DFT results

Compound & Space group & System & Method & Remark & Result \\
\hline
LiAuTe & F-43m & - & HSEsol & - & density of states N(E) averaged over approximately E$_F$ ± 0.2 eV 0.008 states/eV per atom \\
AgSnSb & F-43m & - & DFT (LDA) & doubtful & minimum optical phonon frequency ω$_{min}$ at the Γ point (imaginary modes negative) 74.35 cm⁻¹ \\
WPd$_2$In & P4/mmm & - & DFT-PBEsol & - & heat of formation -0.14 eV atom⁻¹ \\
NdInOSe$_2$ & P4/nmm & at 4.5 GPa & DFT-PBEsol & - & a 3.929 Å; unit-cell parameter c 12.81 Å; ρ$_{calc}$ 7.273 g/cm3; mean nearest-neighbour (NN) spacing 2.468 Å; shortest O–neighbor distance in the first coordination shell 2.290 Å; distance from O to its farthest first-shell neighbor 2.290 Å \\
ScZrSnN & P-3m1 & - & DFT-HSE06 & - & density of states N(E) averaged over approximately E$_F$ ± 0.2 eV 0.266 states/eV per atom \\
In2Ga6Se7S & P3m1 & +1% biaxial strain in the (0001) plane, other dimensions held & CAM-B3LYP & - & theoretical lowest direct band-gap energy E$_{dir}$ 3.750 eV \\
CaZrSb & P4/nmm & - & OFR2 & - & density of states N(E) averaged over approximately E$_F$ ± 0.2 eV 0.325 states/eV per atom \\
CdZn3Se4 & P-4m2 & +1.5% biaxial strain in the (110) plane & DFT (LDA) & - & atomic volume 23.4 Å³ per atom \\